Within DFT-r2SCAN, Na5Mg2Tl4 [P2/m] is found to have a wavelength (dip in reflectance) of 520 nm and a reflectance (dip in reflectance) of 54 %.

Within DFT-r2SCAN, LaZn2AsN [Cmcm] is found to have a wavelength (dip in reflectance) of 560 nm and a reflectance (dip in reflectance) of 37 %.

Sc6Sn2CO [Fm-3m] was studied in DFT-r2SCAN, where its wavelength (dip in reflectance) equals 600 nm and its reflectance (dip in reflectance) equals 30 %.

antiperovskite Sc3InC was studied in DFT-r2SCAN, where its wavelength (dip in reflectance) equals 700 nm and its reflectance (dip in reflectance) equals 41 %.